r²SCAN0 run on NdN [Fm-3m], on the r2SCAN structure (remark: 4f levels left out) finished: calculated minimum direct band gap = 1.56 eV
HSE06 hybrid DFT run on geikielite (magnesium titanate) [R-3, rhombohedral] finished: calculated minimum direct band gap = 5.40 eV; vs measured: band gap 3.7 eV (geikielite)
r²SCANh run on CuP2 (copper diphosphide) [P21/c, monoclinic], r2SCAN-optimized structure finished: calculated minimum direct band gap = 1.52 eV
HSE06 hybrid DFT run on CsNbB2O6 [Pmn21, orthorhombic] finished: calculated minimum direct band gap = 5.36 eV